Simulation summary

When orthorhombic ZnAuCsSe2 (space group Cmme, No. 67) is calculated with MACE-MPA-0 (machine-learned potential), the B_0 is 17 GPa.

When tetragonal MnRuSr2O6 (space group P4/mbm, No. 127) is calculated with hybrid DFT (HSE06), the max. atomic spin moment m_s is 3.496 μ_B.

We ran DFT (r2SCAN) on tetragonal Ru5NbGe4 (space group P4/mmm, No. 123) and found that its volume per atom is 14 A^3/atom.

We ran SG4 on NiZnC6N6 (space group Fm-3m) and found that its ν_VRH is 0.392, its speed of sound (longitudinal, polycrystalline) is 6.546 km s⁻¹, its S-wave velocity of the polycrystalline material is 2.762 km s⁻¹ and its θ_D from elastic constants is 346.9 K.

When orthorhombic silver thioarsenate (Ag3AsS4) (space group Pmn2_1, No. 31) (+1% biaxial strain parallel to (100)) is calculated with DFT (LDA), the computed lowest direct band-gap energy E_dir is 0.398 eV.

When tetragonal Pt7Cr (space group I4/mmm, No. 139) is calculated with DFT (r2SCAN), the density of states within about 0.2 eV of the Fermi energy is 1.313 states/eV per atom, the spin polarization ratio near the Fermi energy is 35.74 % and the max. atomic spin moment m_s is 3.126 μ_B.

We ran optB88-vdW on monoclinic Mo2La2C3 (space group C2/m, No. 12) (under biaxial strain of +3% in the (100) plane, other dimensions fixed) (remark: doubtful: the average over energy may be far from the value at the Fermi level itself, and can even change the other way) and found that its density of states within about 0.2 eV of the Fermi energy is 0.468 states/eV per atom.

When tetragonal Pd4Au4Ge (space group I4/mmm, No. 139) is calculated with MACE-MPA-0 (machine-learned potential), the minimum optical phonon frequency ω_min at the Γ point (imaginary modes negative) is 61.64 cm^-1.